First-principles data

At the r²SCAN level, an O atom (bonded to 4 In; 2.56 Å from the defect) at an O vacancy (charge 0; the missing O was bonded to 2 In and 2 Zn; nearest metals In at 1.4 Å, Zn at 1.8 Å, Zn at 2.6 Å, In at 2.6 Å and Zn at 3.1 Å) in amorphous In-Ga-Zn-O (In:Ga:Zn = 5:1:3) (remark: not checked against measurements; a learned potential made the glass; with the core hole its sign may differ) shows an initial-state O 1s core-level binding energy shift relative to the O average in the defect-free film of -0.06 eV and a change in the atom's initial-state O 1s binding energy on introducing the defect of 0.13 eV.
According to r²SCAN, an O atom (bonded to 4 Zn; 3.21 Å from the defect) (the higher in shift of 2 such) at an O vacancy (charge 0; the missing O was bonded to 4 Zn; nearest metals Zn at 1.7 Å, Zn at 1.9 Å, Zn at 2.1 Å, Zn at 2.8 Å and Zn at 2.9 Å) in amorphous In-Zn oxide (In:Zn = 1:5) (remark: not checked against measurements; a learned potential made the glass; it may ionize in a larger cell; with the core hole its sign may differ) has an initial-state O 1s core-level binding energy shift relative to the O average in the defect-free film of 0.04 eV and a change in the atom's initial-state O 1s binding energy on introducing the defect of -0.05 eV.
According to r²SCAN, an O atom (of a hydroxyl; neighbours Zn at 1.94 Å (which has 4 O), Ga at 2.14 Å (5 O), In at 2.25 Å (4 O); H at 1.001 Å; 1.0 Å from the defect) at interstitial H (charge -1; as a hydroxyl; nearest metals Zn at 2.4 Å, Ga at 2.5 Å, Ga at 2.6 Å, In at 2.8 Å and Ga at 2.8 Å) in amorphous In-Ga-Zn-O (In:Ga:Zn = 2:1:2) (remark: not checked against measurements; a learned potential made the glass; the structure isn't a minimum in HSE06; it may ionize in a larger cell; metals trap two of the electrons, and in HSE06 such forms are almost never as stable as charge +1; includes a lasting rearrangement of the glass; without the cell's charged background, about 0.2 eV higher per unit of positive charge; with the core hole its sign may differ) has an initial-state O 1s core-level binding energy shift relative to the O average in the defect-free film of 0.26 eV and a change in the atom's initial-state O 1s binding energy on introducing the defect of 0.33 eV.
At the r²SCAN level, an O atom (bonded to 1 In and 2 Ga; 2.88 Å from the defect) at an O vacancy (charge +2; the missing O was bonded to 2 In and 2 Ga; nearest metals In at 2.2 Å, Ga at 2.4 Å, In at 2.5 Å, Ga at 2.6 Å and Ga at 3.4 Å) in a-In-Ga-O (cation ratio In:Ga = 3:1) (remark: not checked against measurements; a learned potential made the glass; includes a lasting rearrangement of the glass; without the cell's charged background, about 0.2 eV higher per unit of positive charge; with the core hole its sign may differ) shows an initial-state O 1s core-level binding energy shift relative to the O average in the defect-free film of 0.02 eV and a change in the atom's initial-state O 1s binding energy on introducing the defect of -0.16 eV.
According to r²SCAN, an O atom (bonded to 1 In and 2 Ga; 3.21 Å from the defect) at an O vacancy holding one H (charge +1; as H on metal; the missing O was bonded to 2 In, 1 Ga and 1 Zn; nearest metals Ga at 1.8 Å, In at 2.2 Å, In at 2.3 Å, Zn at 2.4 Å and In at 3.6 Å) in InGaZnO<sub>4</sub> quenched into the amorphous state at 270 K ps⁻¹ (remark: not checked against measurements; a learned potential made the glass; without the cell's charged background, about 0.2 eV higher per unit of positive charge; with the core hole its sign may differ) has an initial-state O 1s core-level binding energy shift relative to the O average in the defect-free film of 0.15 eV and a change in the atom's initial-state O 1s binding energy on introducing the defect of 0.06 eV.
According to r²SCAN, an O atom (bonded to 3 In; 3.55 Å from the defect) at interstitial H (charge -1; as H on metal; nearest metals In at 2.0 Å, In at 2.0 Å, In at 2.5 Å, In at 3.0 Å and Zn at 3.1 Å) in amorphous In-Ga-Zn oxide (In:Ga:Zn = 10:1:1) (remark: not checked against measurements; a learned potential made the glass; usually not the lowest form at this charge; without the cell's charged background, about 0.2 eV higher per unit of positive charge; with the core hole its sign may differ) has an initial-state O 1s core-level binding energy shift relative to the O average in the defect-free film of -0.49 eV and a change in the atom's initial-state O 1s binding energy on introducing the defect of -0.26 eV.
According to r²SCAN, an O atom (bonded to 3 In and 1 Zn; 3.87 Å from the defect) at interstitial H (charge +1; as a hydroxyl; nearest metals Zn at 2.4 Å, In at 2.7 Å, In at 2.7 Å, Zn at 2.8 Å and In at 2.9 Å) in a-In-Zn-O (cation ratio In:Zn = 2:1) (remark: not checked against measurements; a learned potential made the glass; includes a lasting rearrangement of the glass; without the cell's charged background, about 0.2 eV higher per unit of positive charge; with the core hole its sign may differ) has an initial-state O 1s core-level binding energy shift relative to the O average in the defect-free film of 0.02 eV and a change in the atom's initial-state O 1s binding energy on introducing the defect of -0.17 eV.
At the r²SCAN level, an O atom (bonded to 1 In and 3 Zn; 3.62 Å from the defect) at an O vacancy (charge 0; the missing O was bonded to 1 In, 1 Ga and 2 Zn; nearest metals Zn at 1.6 Å, In at 1.9 Å, Zn at 2.3 Å, Ga at 2.5 Å and Zn at 3.2 Å) in amorphous In-Ga-Zn-O (In:Ga:Zn = 1:1:2) (remark: not checked against measurements; a learned potential made the glass; it may ionize in a larger cell; includes a lasting rearrangement of the glass; with the core hole its sign may differ) shows an initial-state O 1s core-level binding energy shift relative to the O average in the defect-free film of -0.33 eV and a change in the atom's initial-state O 1s binding energy on introducing the defect of -0.18 eV.
At the r²SCAN level, an O atom (bonded to 1 In and 2 Ga; 3.28 Å from the defect) at interstitial H (charge -1; as a hydroxyl; nearest metals Ga at 2.5 Å, In at 2.5 Å, Ga at 2.6 Å, Ga at 3.0 Å and Ga at 3.0 Å) in amorphous In-Ga-Zn-O (In:Ga:Zn = 2:3:1) (remark: not checked against measurements; a learned potential made the glass; it may ionize in a larger cell; metals trap two of the electrons, and in HSE06 such forms are almost never as stable as charge +1; without the cell's charged background, about 0.2 eV higher per unit of positive charge; with the core hole its sign may differ) shows an initial-state O 1s core-level binding energy shift relative to the O average in the defect-free film of 0.08 eV and a change in the atom's initial-state O 1s binding energy on introducing the defect of -0.11 eV.
According to r²SCAN, an O atom (bonded to 3 In and 1 Ga; 2.92 Å from the defect) at an O vacancy holding two H (charge 0; as two H on metals; the missing O was bonded to 1 In and 2 Ga; nearest metals Ga at 1.9 Å, Ga at 2.0 Å, In at 2.2 Å, In at 3.2 Å and Ga at 3.2 Å) in amorphous In-Ga oxide (In:Ga = 1:1) (remark: not checked against measurements; a learned potential made the glass; with the core hole its sign may differ) has an initial-state O 1s core-level binding energy shift relative to the O average in the defect-free film of -0.39 eV and a change in the atom's initial-state O 1s binding energy on introducing the defect of -0.07 eV.
According to r²SCAN, an O atom (neighbours Ga at 1.81 Å (which has 4 O), Ga at 1.92 Å (4 O), Ga at 1.94 Å (5 O); H at 2.26 Å; 2.26 Å from the defect) at an O vacancy holding one H (charge -1; as H on metal; the missing O was bonded to 3 Ga; nearest metals Ga at 1.3 Å, Ga at 1.8 Å, Ga at 2.5 Å, Ga at 3.0 Å and Ga at 3.1 Å) in glassy Ga<sub>2</sub>O<sub>3</sub> (remark: not checked against measurements; a learned potential made the glass; metals trap two of the electrons, and in HSE06 such forms are almost never as stable as charge +1; without the cell's charged background, about 0.2 eV higher per unit of positive charge; with the core hole its sign may differ) has an initial-state O 1s core-level binding energy shift relative to the O average in the defect-free film of -0.42 eV and a change in the atom's initial-state O 1s binding energy on introducing the defect of -0.68 eV.
At the r²SCAN level, an O atom (bonded to 2 In and 1 Zn; 2.93 Å from the defect) at an O vacancy holding one H (charge -1; as H on metal; the missing O was bonded to 1 In, 1 Ga and 2 Zn; nearest metals Ga at 1.7 Å, Zn at 2.1 Å, In at 2.5 Å, Zn at 2.9 Å and Zn at 3.5 Å) in amorphous In-Ga-Zn-O (In:Ga:Zn = 4:2:3) (remark: not checked against measurements; a learned potential made the glass; it may ionize in a larger cell; metals trap two of the electrons, and in HSE06 such forms are almost never as stable as charge +1; without the cell's charged background, about 0.2 eV higher per unit of positive charge; with the core hole its sign may differ) shows an initial-state O 1s core-level binding energy shift relative to the O average in the defect-free film of 0.13 eV and a change in the atom's initial-state O 1s binding energy on introducing the defect of 0.45 eV.
At the r²SCAN level, an O atom (bonded to 3 In and 1 Ga; 3.43 Å from the defect) at interstitial H (charge +1; as a hydroxyl; nearest metals In at 2.6 Å, In at 2.6 Å, In at 2.9 Å, In at 3.2 Å and Ga at 3.4 Å) in a-In-Ga-O (cation ratio In:Ga = 2:1) (remark: not checked against measurements; a learned potential made the glass; without the cell's charged background, about 0.2 eV higher per unit of positive charge; with the core hole its sign may differ) shows an initial-state O 1s core-level binding energy shift relative to the O average in the defect-free film of 0.67 eV and a change in the atom's initial-state O 1s binding energy on introducing the defect of 0.10 eV.
According to r²SCAN, an O atom (bonded to 2 In and 2 Zn; 3.62 Å from the defect) at interstitial H (charge -1; as a hydroxyl; nearest metals Zn at 2.4 Å, In at 2.5 Å, Zn at 2.6 Å, In at 2.6 Å and Zn at 2.8 Å) in a-In-Zn-O (cation ratio In:Zn = 1:3) (remark: not checked against measurements; a learned potential made the glass; metals trap two of the electrons, and in HSE06 such forms are almost never as stable as charge +1; includes a lasting rearrangement of the glass; without the cell's charged background, about 0.2 eV higher per unit of positive charge; with the core hole its sign may differ) has an initial-state O 1s core-level binding energy shift relative to the O average in the defect-free film of 0.12 eV and a change in the atom's initial-state O 1s binding energy on introducing the defect of 0.00 eV.
According to r²SCAN, an O atom (bonded to 3 In and 1 Zn; 2.93 Å from the defect) at an O vacancy holding one H (charge +1; as H on metal; the missing O was bonded to 2 In and 1 Ga; nearest metals Ga at 1.6 Å, In at 2.2 Å, In at 2.6 Å, In at 3.2 Å and In at 3.6 Å) in amorphous In-Ga-Zn-O (In:Ga:Zn = 3:1:1) (remark: not checked against measurements; a learned potential made the glass; without the cell's charged background, about 0.2 eV higher per unit of positive charge; with the core hole its sign may differ) has an initial-state O 1s core-level binding energy shift relative to the O average in the defect-free film of -0.26 eV and a change in the atom's initial-state O 1s binding energy on introducing the defect of 0.14 eV.
According to r²SCAN, an O atom (bonded to 3 In and 1 Zn; to 2 In and 2 Zn without the defect; 3.84 Å from the defect) at interstitial H (charge +1; as a hydroxyl; nearest metals Zn at 2.5 Å, Zn at 2.5 Å, In at 2.7 Å, In at 2.9 Å and Zn at 3.1 Å) in a-In-Zn-O (cation ratio In:Zn = 1:2) (remark: not checked against measurements; a learned potential made the glass; includes a lasting rearrangement of the glass; without the cell's charged background, about 0.2 eV higher per unit of positive charge; with the core hole its sign may differ) has an initial-state O 1s core-level binding energy shift relative to the O average in the defect-free film of 0.04 eV and a change in the atom's initial-state O 1s binding energy on introducing the defect of 0.08 eV.